First-principles data

According to r2SCAN meta-GGA, CePt2Si2 [P4/nmm] has a net magnetic moment of 0.00 μB/atom. According to r2SCAN meta-GGA, Cu₂UP₂ [P3̄m1] has an absorption of a small sphere in water (400 to 700 nm) of 13 μm²/μm³ and an absorption of a small sphere in water (700 to 1350 nm) of 3.9 μm²/μm³. According to r2SCAN meta-GGA, TiRh2Zn [P4/mmm] has a formation energy of -0.80 eV/atom. According to r2SCAN meta-GGA, VPd5Au2 [Pbam] has a sizes of spin moments (with spin-orbit coupling, V) of 1.88 μB and a net spin moment (with spin-orbit coupling) of 2.04 μB per formula unit. At the r2SCAN+rVV10 level, Sn₃Ag₂Se₈ [C2/m] shows a states at the Fermi level per eV per atom of its element (Ag 4d) of 0.24, a states at the Fermi level per eV per atom of its element (Sn 5s) of 0.011, a states at the Fermi level per eV per atom of its element (Sn 5p) of 0.023 and a states at the Fermi level per eV per atom of its element (Se 4p) of 0.40. At the r2SCAN meta-GGA level, Rh₂TmSi₂ [I4/mmm] shows a reflectance (450 nm) of 44 %, a reflectance (550 nm) of 55 %, a reflectance (633 nm) of 58 % and a reflectance (650 nm) of 59 %. At the r2SCAN meta-GGA level, Cu₂BaSi [Pmmn] shows a bulk modulus of 62 GPa. According to r2SCAN meta-GGA, Co₂Y₃Si₇ [Cmmm] has an interband ε2 (0.5 eV) of 48, an interband ε2 (0.75 eV) of 32, an interband ε2 (1 eV) of 21, an interband ε2 (1.25 eV) of 21, an interband ε2 (1.5 eV) of 20 and an interband ε2 (2 eV) of 27. At the r2SCAN meta-GGA level, Zn₆Au₆Ag [P6/mmm] shows a mean Bader charge (Ag) of 0.31 e, a mean Bader charge (Au) of -0.51 e and a mean Bader charge (Zn) of 0.46 e. According to r2SCAN meta-GGA, HfCaO₃ [Cmcm] has a calculated least direct gap with spin-orbit coupling of 4.52 eV. According to r2SCAN meta-GGA, TaNbNiRh [P4mm] has a shear modulus of 76.5 GPa, a Young's modulus of 206 GPa, a Poisson ratio of 0.35, a density of 11.9 g/cm³, a hydrostatic bulk modulus of 222 GPa and a universal anisotropy index of 1.1. At the r2SCAN meta-GGA level, Pd₃IrLa₂Sb₄ [P4̄m2] shows a permittivity at 633 nm (ε1) of 1.3 and a permittivity at 633 nm (ε2) of 16. At the r2SCAN meta-GGA level, SnLa₂O₅ [Pbam] shows a field gradient Vzz (La) of 8.34 ×10²¹ V/m², a field gradient's asymmetry (La) of 0.36, a quadrupole coupling size (La) of 41.5 MHz, a highest NQR line (La) of 8.78 MHz, a field gradient Vzz (Sn) of 11.4 ×10²¹ V/m² and a field gradient's asymmetry (Sn) of 0.28. According to r2SCAN meta-GGA, W₂LaLiO₈ [P1̄] has a field gradient Vzz (Li) of -0.22 ×10²¹ V/m², a field gradient's asymmetry (Li) of 0.76, a quadrupole coupling size (Li) of 0.212 MHz, a highest NQR line (Li) of 0.116 MHz, a field gradient Vzz (La) of 7.16 ×10²¹ V/m² and a field gradient's asymmetry (La) of 0.55. According to r2SCAN+U+rVV10, VNaCl₄ [C2/c] has an elastic constant (C11) of 31.3 GPa, an elastic constant (C12) of 22.0 GPa, an elastic constant (C13) of 13.0 GPa, an elastic constant (C22) of 46.0 GPa, an elastic constant (C23) of 10.1 GPa and an elastic constant (C33) of 33.0 GPa. At the r2SCAN meta-GGA level, Hf3ZrC2Se2 [P3m1] shows a resistivity times mean free path along worst axis of 57.4 ×10⁻¹⁶ Ω m². According to r2SCAN+rVV10, C2H2CaO4 [P43212] has a shear modulus of 12.9 GPa, a Young's modulus of 34.6 GPa, a Poisson ratio of 0.34, a density of 2.10 g/cm³, a hydrostatic bulk modulus of 32.5 GPa and a universal anisotropy index of 6.6. According to r2SCAN+rVV10, HfLa₃K₃Te₈ [R3̄m] has a quadrupole coupling size (La) of 17.0 MHz, a highest NQR line (La) of 3.64 MHz, a field gradient Vzz (Hf) of -1.99 ×10²¹ V/m², a field gradient's asymmetry (Hf) of 0.00, a quadrupole coupling size (Hf) of 162 MHz and a highest NQR line (Hf) of 34.7 MHz. According to r2SCAN+rVV10, BiP [C2/m] has a volume of 28.9 Å³/atom. At the r2SCAN meta-GGA level, AlMnB [C2/m] shows a nearest neighbours (B–B) of 1.68 Å, a nearest neighbours (Mn–B) of 2.10 Å and a nearest neighbours (Al–B) of 2.17 Å. According to r2SCAN meta-GGA, Na6BeS4 [P63mc] has an energy above hull of 5 meV/atom, a cohesive energy of 3.28 eV/atom and a density of 2.06 g/cm³. According to r2SCAN meta-GGA, Ta3N5 [Cmcm] has a distance to the next valence band of 0.24 eV. At the r2SCAN meta-GGA level, Al₃PdZr₂ [R3̄m] shows a states at the Fermi level per eV per atom of its element (Zr 4d) of 0.94, a states at the Fermi level per eV per atom of its element (Pd 4d) of 0.25 and a states at the Fermi level per eV per atom of its element (Al 3p) of 0.21. At the r2SCAN+rVV10 level, MnHg₃S₄ [Pmn2₁] shows a nearest neighbours (Mn–S) of 2.39 Å and a nearest neighbours (Hg–S) of 2.55 Å.